compound  symmetry  method  volume per atom [A^3/atom]
rhombohedral Ti$_{3}$Co$_{4}$Be$_{7}$Si  #166  r2SCAN  10